Simulation summary

1. Ag2CdSiTe3S [Cm], electrons: HSE06 with spin–orbit coupling Seebeck coefficient α for a doping density of 1e+18/cm³ at 900 K -439 μV/K, Seebeck coefficient α for a doping density of 1e+19/cm³ at 900 K -255 μV/K, Seebeck coefficient α for a doping density of 1e+20/cm³ at 900 K -135 μV/K
2. Zr2SeS3 [C2/m, monoclinic], n-type carriers: HSE06 with spin–orbit coupling Seebeck coefficient α for a doping density of 1e+18/cm³ at 900 K -676 μV/K, Seebeck coefficient α for a doping density of 1e+19/cm³ at 900 K -482 μV/K, Seebeck coefficient α for a doping density of 1e+20/cm³ at 900 K -287 μV/K, Seebeck coefficient α for a doping density of 1e+21/cm³ at 900 K -113 μV/K
3. LiSrSbS3 [P21/c, monoclinic], holes in the valence band: HSE06 with spin–orbit coupling Seebeck coefficient α for a doping density of 1e+18/cm³ at 900 K 712 μV/K, Seebeck coefficient α for a doping density of 1e+19/cm³ at 900 K 514 μV/K, Seebeck coefficient α for a doping density of 1e+20/cm³ at 900 K 318 μV/K, Seebeck coefficient α for a doping density of 1e+21/cm³ at 900 K 134 μV/K
4. Sr3Al2MoO9 [P-3m1, trigonal], holes in the valence band: HSE06 with spin–orbit coupling Seebeck coefficient α for a doping density of 1e+18/cm³ at 900 K 826 μV/K, Seebeck coefficient α for a doping density of 1e+19/cm³ at 900 K 628 μV/K, Seebeck coefficient α for a doping density of 1e+20/cm³ at 900 K 430 μV/K, Seebeck coefficient α for a doping density of 1e+21/cm³ at 900 K 241 μV/K
5. α-PbO2-type SnO2 [Pbcn], electrons: HSE06 with spin–orbit coupling Seebeck coefficient α for a doping density of 1e+18/cm³ at 900 K -443 μV/K, Seebeck coefficient α for a doping density of 1e+19/cm³ at 900 K -250 μV/K, Seebeck coefficient α for a doping density of 1e+20/cm³ at 900 K -91 μV/K
6. K2PtCl4 [P4/mmm], electrons: HSE06 with spin–orbit coupling Seebeck coefficient α for a doping density of 1e+18/cm³ at 900 K -675 μV/K, Seebeck coefficient α for a doping density of 1e+19/cm³ at 900 K -477 μV/K, Seebeck coefficient α for a doping density of 1e+20/cm³ at 900 K -282 μV/K, Seebeck coefficient α for a doping density of 1e+21/cm³ at 900 K -106 μV/K
7. Zr3Sn2S8 [C2/m, monoclinic], n-type carriers: r2SCAN with spin–orbit coupling (remark: The undoped crystal's own electrons and holes change the coefficient by 10 μV/K or more up to 10¹⁸ per cm³ at 600 K and up to 10¹⁹ at 900 K, and the second set's often at heavier doping and lower temperature too. Those values hang on the gap, and on giving electrons and holes the same relaxation time. r2SCAN usually makes a gap too narrow. HSE06 gives these bands a gap of 1.03 eV) Seebeck coefficient α for a doping density of 1e+18/cm³ at 900 K -5 μV/K, Seebeck coefficient α for a doping density of 1e+19/cm³ at 900 K -378 μV/K, Seebeck coefficient α for a doping density of 1e+20/cm³ at 900 K -278 μV/K, Seebeck coefficient α for a doping density of 1e+21/cm³ at 900 K -120 μV/K
8. CuGaSeS [I212121, orthorhombic], holes in the valence band: HSE06 with spin–orbit coupling Seebeck coefficient α for a doping density of 1e+18/cm³ at 900 K 722 μV/K, Seebeck coefficient α for a doping density of 1e+19/cm³ at 900 K 524 μV/K, Seebeck coefficient α for a doping density of 1e+20/cm³ at 900 K 330 μV/K, Seebeck coefficient α for a doping density of 1e+21/cm³ at 900 K 161 μV/K
9. Bi2ZnO4 [C2/m], holes: r2SCAN with spin–orbit coupling Seebeck coefficient α for a doping density of 1e+18/cm³ at 900 K 715 μV/K, Seebeck coefficient α for a doping density of 1e+19/cm³ at 900 K 517 μV/K, Seebeck coefficient α for a doping density of 1e+20/cm³ at 900 K 323 μV/K, Seebeck coefficient α for a doping density of 1e+21/cm³ at 900 K 156 μV/K
10. AlTaO4 [Pnc2, orthorhombic], holes in the valence band: r2SCAN with spin–orbit coupling Seebeck coefficient α for a doping density of 1e+18/cm³ at 900 K 772 μV/K, Seebeck coefficient α for a doping density of 1e+19/cm³ at 900 K 574 μV/K, Seebeck coefficient α for a doping density of 1e+20/cm³ at 900 K 377 μV/K, Seebeck coefficient α for a doping density of 1e+21/cm³ at 900 K 188 μV/K
11. YBi3V4O16 [C222, orthorhombic], holes in the valence band: HSE06 with spin–orbit coupling Seebeck coefficient α for a doping density of 1e+18/cm³ at 900 K 736 μV/K, Seebeck coefficient α for a doping density of 1e+19/cm³ at 900 K 538 μV/K, Seebeck coefficient α for a doping density of 1e+20/cm³ at 900 K 339 μV/K, Seebeck coefficient α for a doping density of 1e+21/cm³ at 900 K 141 μV/K
12. ThGeS [I4/mmm], electrons: HSE06 with spin–orbit coupling Seebeck coefficient α for a doping density of 1e+18/cm³ at 900 K 57 μV/K, Seebeck coefficient α for a doping density of 1e+19/cm³ at 900 K 57 μV/K, Seebeck coefficient α for a doping density of 1e+20/cm³ at 900 K 59 μV/K, Seebeck coefficient α for a doping density of 1e+21/cm³ at 900 K 24 μV/K
13. Ba2SrTeO6 [R-3, rhombohedral], n-type carriers: HSE06 with spin–orbit coupling Seebeck coefficient α for a doping density of 1e+18/cm³ at 900 K -536 μV/K, Seebeck coefficient α for a doping density of 1e+19/cm³ at 900 K -339 μV/K, Seebeck coefficient α for a doping density of 1e+20/cm³ at 900 K -160 μV/K
14. Ga2GeO4 [Ama2, orthorhombic], n-type carriers: HSE06 with spin–orbit coupling Seebeck coefficient α for a doping density of 1e+18/cm³ at 900 K -798 μV/K, Seebeck coefficient α for a doping density of 1e+19/cm³ at 900 K -600 μV/K, Seebeck coefficient α for a doping density of 1e+20/cm³ at 900 K -403 μV/K, Seebeck coefficient α for a doping density of 1e+21/cm³ at 900 K -212 μV/K
15. Ba3Sc4O9 [R-3], electrons: r2SCAN with spin–orbit coupling Seebeck coefficient α for a doping density of 1e+18/cm³ at 900 K -787 μV/K, Seebeck coefficient α for a doping density of 1e+19/cm³ at 900 K -589 μV/K, Seebeck coefficient α for a doping density of 1e+20/cm³ at 900 K -390 μV/K, Seebeck coefficient α for a doping density of 1e+21/cm³ at 900 K -190 μV/K
16. K2TiS3 [C2/c, monoclinic], n-type carriers: HSE06 with spin–orbit coupling Seebeck coefficient α for a doping density of 1e+18/cm³ at 900 K -712 μV/K, Seebeck coefficient α for a doping density of 1e+19/cm³ at 900 K -514 μV/K, Seebeck coefficient α for a doping density of 1e+20/cm³ at 900 K -315 μV/K, Seebeck coefficient α for a doping density of 1e+21/cm³ at 900 K -108 μV/K
17. K3Nb(O2)4 [I-42m], holes: r2SCAN with spin–orbit coupling (remark: The holes are so heavy that they may hop rather than move in bands, which the calculation assumes) Seebeck coefficient α for a doping density of 1e+18/cm³ at 900 K 827 μV/K, Seebeck coefficient α for a doping density of 1e+19/cm³ at 900 K 628 μV/K, Seebeck coefficient α for a doping density of 1e+20/cm³ at 900 K 430 μV/K, Seebeck coefficient α for a doping density of 1e+21/cm³ at 900 K 230 μV/K
18. SnSbBS4 [P21, monoclinic], n-type carriers: HSE06 with spin–orbit coupling Seebeck coefficient α for a doping density of 1e+18/cm³ at 900 K -687 μV/K, Seebeck coefficient α for a doping density of 1e+19/cm³ at 900 K -490 μV/K, Seebeck coefficient α for a doping density of 1e+20/cm³ at 900 K -298 μV/K, Seebeck coefficient α for a doping density of 1e+21/cm³ at 900 K -133 μV/K
19. GaSiTe3 [P-31m, trigonal], n-type carriers: r2SCAN with spin–orbit coupling (remark: The undoped crystal's own electrons and holes change the coefficient by 10 μV/K or more up to 10¹⁸ per cm³ at 300 K, up to 10¹⁹ at 600 K and up to 10²⁰ at 900 K, and the second set's often at heavier doping and lower temperature too. Those values hang on the gap, and on giving electrons and holes the same relaxation time. r2SCAN usually makes a gap too narrow. HSE06 gives these bands a gap of 0.42 eV) Seebeck coefficient α for a doping density of 1e+18/cm³ at 900 K -87 μV/K, Seebeck coefficient α for a doping density of 1e+19/cm³ at 900 K -111 μV/K, Seebeck coefficient α for a doping density of 1e+20/cm³ at 900 K -194 μV/K, Seebeck coefficient α for a doping density of 1e+21/cm³ at 900 K -81 μV/K
20. SrCaZnSb2 [Cmc21, orthorhombic], holes in the valence band: r2SCAN with spin–orbit coupling (remark: The undoped crystal's own electrons and holes change the coefficient by 10 μV/K or more up to 10¹⁹ per cm³ at 600 K and up to 10¹⁹ at 900 K, and the second set's often at heavier doping and lower temperature too. Those values, of which some even have their sign reversed, hang on the gap, and on giving electrons and holes the same relaxation time. r2SCAN usually makes a gap too narrow. HSE06 gives these bands a gap of 0.42 eV) Seebeck coefficient α for a doping density of 1e+18/cm³ at 900 K -15 μV/K, Seebeck coefficient α for a doping density of 1e+19/cm³ at 900 K 147 μV/K, Seebeck coefficient α for a doping density of 1e+20/cm³ at 900 K 165 μV/K
21. Zn2SiSe4 [I-42m, tetragonal], n-type carriers: r2SCAN with spin–orbit coupling Seebeck coefficient α for a doping density of 1e+18/cm³ at 900 K -468 μV/K, Seebeck coefficient α for a doping density of 1e+19/cm³ at 900 K -276 μV/K, Seebeck coefficient α for a doping density of 1e+20/cm³ at 900 K -135 μV/K
22. Y4O4S3 [Amm2, orthorhombic], n-type carriers: r2SCAN with spin–orbit coupling Seebeck coefficient α for a doping density of 1e+18/cm³ at 900 K -666 μV/K, Seebeck coefficient α for a doping density of 1e+19/cm³ at 900 K -468 μV/K, Seebeck coefficient α for a doping density of 1e+20/cm³ at 900 K -274 μV/K, Seebeck coefficient α for a doping density of 1e+21/cm³ at 900 K -103 μV/K
23. Pd(AsF6)2 [P-1, triclinic], holes in the valence band: r2SCAN with spin–orbit coupling (remark: The undoped crystal's own electrons and holes change the coefficient by 10 μV/K or more up to 10¹⁹ per cm³ at 600 K and up to 10²⁰ at 900 K, and the second set's often at heavier doping and lower temperature too. Those values, of which some even have their sign reversed, hang on the gap, and on giving electrons and holes the same relaxation time. r2SCAN usually makes a gap too narrow. HSE06 gives these bands a gap of 2.97 eV; The holes are so heavy that they may hop rather than move in bands, which the calculation assumes) Seebeck coefficient α for a doping density of 1e+18/cm³ at 900 K -496 μV/K, Seebeck coefficient α for a doping density of 1e+19/cm³ at 900 K -375 μV/K, Seebeck coefficient α for a doping density of 1e+20/cm³ at 900 K 320 μV/K, Seebeck coefficient α for a doping density of 1e+21/cm³ at 900 K 196 μV/K
24. ZnC8O4F4·4H2O [P-1], electrons: HSE06 with spin–orbit coupling (remark: The electrons are so heavy that they may hop rather than move in bands, which the calculation assumes) Seebeck coefficient α for a doping density of 1e+18/cm³ at 900 K -746 μV/K, Seebeck coefficient α for a doping density of 1e+19/cm³ at 900 K -548 μV/K, Seebeck coefficient α for a doping density of 1e+20/cm³ at 900 K -349 μV/K, Seebeck coefficient α for a doping density of 1e+21/cm³ at 900 K -141 μV/K
25. Be4Te3Se [P-4m2], holes: HSE06 with spin–orbit coupling Seebeck coefficient α for a doping density of 1e+18/cm³ at 900 K 592 μV/K, Seebeck coefficient α for a doping density of 1e+19/cm³ at 900 K 396 μV/K, Seebeck coefficient α for a doping density of 1e+20/cm³ at 900 K 213 μV/K, Seebeck coefficient α for a doping density of 1e+21/cm³ at 900 K 74 μV/K
26. Bi3O2Se3 [I4/mmm, tetragonal], n-type carriers: r2SCAN with spin–orbit coupling (remark: The undoped crystal's own electrons and holes change the coefficient by 10 μV/K or more up to 10¹⁸ per cm³ at 300 K, up to 10¹⁹ at 600 K and up to 10²⁰ at 900 K, and the second set's often at heavier doping and lower temperature too. Those values hang on the gap, and on giving electrons and holes the same relaxation time. r2SCAN usually makes a gap too narrow. HSE06 gives these bands a gap of 0.38 eV) Seebeck coefficient α for a doping density of 1e+18/cm³ at 900 K -107 μV/K, Seebeck coefficient α for a doping density of 1e+19/cm³ at 900 K -112 μV/K, Seebeck coefficient α for a doping density of 1e+20/cm³ at 900 K -117 μV/K, Seebeck coefficient α for a doping density of 1e+21/cm³ at 900 K -82 μV/K
27. LaTeF [P63/mmc], holes: r2SCAN with spin–orbit coupling (remark: The undoped crystal's own electrons and holes change the coefficient by 10 μV/K or more up to 10¹⁸ per cm³ at 900 K, and the second set's often at heavier doping and lower temperature too. Those values hang on the gap, and on giving electrons and holes the same relaxation time. r2SCAN usually makes a gap too narrow. HSE06 gives these bands a gap of 1.36 eV) Seebeck coefficient α for a doping density of 1e+18/cm³ at 900 K 580 μV/K, Seebeck coefficient α for a doping density of 1e+19/cm³ at 900 K 397 μV/K, Seebeck coefficient α for a doping density of 1e+20/cm³ at 900 K 221 μV/K, Seebeck coefficient α for a doping density of 1e+21/cm³ at 900 K 105 μV/K
28. Mg2HgCdS4 [I-42m, tetragonal], n-type carriers: HSE06 with spin–orbit coupling Seebeck coefficient α for a doping density of 1e+18/cm³ at 900 K -446 μV/K, Seebeck coefficient α for a doping density of 1e+19/cm³ at 900 K -253 μV/K, Seebeck coefficient α for a doping density of 1e+20/cm³ at 900 K -96 μV/K
29. LaSc3S6 [P21/m, monoclinic], holes in the valence band: HSE06 with spin–orbit coupling Seebeck coefficient α for a doping density of 1e+18/cm³ at 900 K 583 μV/K, Seebeck coefficient α for a doping density of 1e+19/cm³ at 900 K 385 μV/K, Seebeck coefficient α for a doping density of 1e+20/cm³ at 900 K 194 μV/K, Seebeck coefficient α for a doping density of 1e+21/cm³ at 900 K 52 μV/K
30. Sn3GeO8 [Immm, orthorhombic], n-type carriers: r2SCAN with spin–orbit coupling Seebeck coefficient α for a doping density of 1e+18/cm³ at 900 K -446 μV/K, Seebeck coefficient α for a doping density of 1e+19/cm³ at 900 K -253 μV/K, Seebeck coefficient α for a doping density of 1e+20/cm³ at 900 K -95 μV/K
31. Sr2TaN3 [Cmc21], holes: r2SCAN with spin–orbit coupling Seebeck coefficient α for a doping density of 1e+18/cm³ at 900 K 827 μV/K, Seebeck coefficient α for a doping density of 1e+19/cm³ at 900 K 629 μV/K, Seebeck coefficient α for a doping density of 1e+20/cm³ at 900 K 431 μV/K, Seebeck coefficient α for a doping density of 1e+21/cm³ at 900 K 236 μV/K
32. Al2GeO4 [Ama2, orthorhombic], holes in the valence band: HSE06 with spin–orbit coupling Seebeck coefficient α for a doping density of 1e+18/cm³ at 900 K 814 μV/K, Seebeck coefficient α for a doping density of 1e+19/cm³ at 900 K 616 μV/K, Seebeck coefficient α for a doping density of 1e+20/cm³ at 900 K 418 μV/K, Seebeck coefficient α for a doping density of 1e+21/cm³ at 900 K 222 μV/K